{"compound": "BaCa3O16Te4", "space_group": "P2, no. 3", "method": "DFT-r2SCAN", "calculated min. direct gap [eV]": 2.81}
{"compound": "B8CdHgNbTlZr4", "space_group": "P3m1, no. 156", "system": "(0001) face", "method": "DFT-r2SCAN", "surface formation energy [J/m2]": 0.38}
{"compound": "BaFe2N4Sr2", "space_group": "Immm, no. 71", "method": "DFT-HSE06", "calculated min. direct gap [eV]": 1.54}
{"compound": "Hf5Al3C", "space_group": "P63/mcm", "method": "DFT-r2SCAN", "average volume per atom [Å³ per atom]": 18.0}
{"compound": "GaGe2Lu3Mg2O12", "space_group": "I41/acd, no. 142", "method": "DFT-HSE06", "calculated min. direct gap [eV]": 5.14}
{"compound": "ordered Mg0.25Zn0.75Te", "space_group": "P-43m, no. 215", "method": "r2SCAN+rVV10", "modulus of rigidity [GPa]": 21, "Young's modulus [GPa]": 54}
{"compound": "RbTbS2", "space_group": "R-3m", "system": "(10-14) surface", "method": "DFT-r2SCAN", "surface formation energy [J/m2]": 0.40}
{"compound": "CdIn2S6Zr", "space_group": "I41/amd, no. 141", "system": "(001) face", "method": "r2SCAN+rVV10", "surface formation energy [J/m2]": 0.39}
{"compound": "In7GeCAs7S32", "space_group": "P1", "method": "DFT-r2SCAN", "density [g/cc]": 3.29, "decomposition energy (negative if stable) [meV per atom]": 113, "cohesive energy of the solid [eV per atom]": 3.23}
{"compound": "Rh3Bi14", "space_group": "Fddd", "system": "(111) surface", "method": "DFT-r2SCAN", "r2SCAN-calculated carbon adsorption energy ΔE_C [eV]": 3.45}
{"compound": "HfO4Sn2", "space_group": "P42/mbc, no. 135", "method": "DFT-HSE06", "calculated band gap [eV]": 2.71}
{"compound": "CsV9Sn7Sb4", "space_group": "P6/mmm", "method": "a learned potential, on a structure that the potential relaxed and DFT didn't", "MLIP-relaxed volume (no DFT relaxation) [Å³ per atom]": 22.57, "MLIP formation energy (MLIP-relaxed structure, no DFT relaxation) [eV per atom]": -0.236, "machine-learned force field energy above the hull of competing phases (MLFF-optimised geometry, not optimised by DFT) [meV per atom]": 16}
{"compound": "N5Ta2V", "space_group": "Cmcm, no. 63", "system": "neutral N-site vacancy", "method": "DFT-r2SCAN", "ΔM_tot per vacancy [Bohr magnetons]": 3}
{"compound": "AlAsO20Si2Y8", "space_group": "P1, no. 1", "method": "DFT-r2SCAN", "modulus of rigidity [GPa]": 56, "Young's modulus [GPa]": 149}
{"compound": "Ac6F3Sb5", "space_group": "P2/c, no. 13", "method": "G0W0 with spin-orbit coupling", "calculated band gap [eV]": 0.17}
{"compound": "HfN3Ta", "space_group": "Pnma, no. 62", "system": "(110) face", "method": "DFT-r2SCAN", "remark": "on (110), next to Hf and N", "r2SCAN H2(g) dissociative chemisorption barrier [eV]": 0.8, "r²SCAN barrier height ΔE‡ for dissociating adsorbed H2 [eV]": 0.89, "H2 dissociation TS energy (r2SCAN) [eV]": 0.80}
{"compound": "Mg5O7Zn2", "space_group": "Cmc21, no. 36", "system": "(010) face", "method": "DFT-r2SCAN", "surface formation energy [J/m2]": 1.37}
{"compound": "Ru2Si3", "space_group": "P-3m1", "method": "DFT-r2SCAN", "magnetic moment per atom [μ_B/atom]": 0.00}
{"compound": "Zr2N2Te", "space_group": "C2/c", "method": "DFT-HSE06", "calculated min. direct gap [eV]": 1.29, "calculated E_gap with SO coupling [eV]": 1.21}
{"compound": "Cu2O5Sc2", "space_group": "Pna21, no. 33", "system": "(110) face", "method": "r2SCAN+U+rVV10", "ionization potential [eV]": 4.95}
{"compound": "MnPd12Au8In3", "space_group": "P3m1", "method": "DFT-r2SCAN", "modulus of rigidity [GPa]": 33, "Young's modulus [GPa]": 93}
{"compound": "Cd2S2Se3Zn3", "space_group": "P21, no. 4", "method": "DFT-HSE06", "calculated min. direct gap [eV]": 2.28, "calculated E_gap with SO coupling [eV]": 2.20}
{"compound": "B2N6Si3", "space_group": "I-43m, no. 217", "method": "DFT-r2SCAN", "average volume per atom [Å³ per atom]": 10.9}
{"compound": "potassium heptafluoroniobate", "space_group": "P21/c, no. 14", "system": "(110) face", "method": "DFT-r2SCAN", "surface formation energy [J/m2]": 0.26}
{"compound": "KNbO3", "space_group": "C2/c", "method": "DFT-PBEsol", "density [g/cc]": 3.40, "decomposition energy (negative if stable) [meV per atom]": 48, "measured": "KNbO3 (distorted perovskite, Amm2): density = 4.62 g/cm³"}
{"compound": "TiNbC", "space_group": "P3m1", "method": "DFT-r2SCAN", "average volume per atom [Å³ per atom]": 13.6}
{"compound": "HfMgN2", "space_group": "R-3m, no. 166", "method": "HSE06 with spin-orbit coupling where it matters, at 300 K", "HSE06 density-of-states hole mass mdh [m_0]": 0.79}
{"compound": "B6Re5", "space_group": "P63/mmc, no. 194", "method": "DFT-PBEsol", "modulus of rigidity [GPa]": 259, "Young's modulus [GPa]": 628}
{"compound": "Bi3Li3O12Te2", "space_group": "Ia-3d, no. 230", "method": "DFT-PBEsol", "modulus of rigidity [GPa]": 51, "Young's modulus [GPa]": 134}
{"compound": "Li4Zn3S5", "space_group": "I-4m2", "method": "DFT-HSE06", "calculated min. direct gap [eV]": 3.44}
{"compound": "BiKTe2", "space_group": "R-3m, no. 166", "system": "neutral Te-site vacancy, Te-rich limit", "method": "r2SCAN+rVV10", "E_form [eV]": 2.35}
{"compound": "B15N16P", "space_group": "P63mc, no. 186", "method": "HSE06+D3", "ΔEf [eV per atom]": -1.24}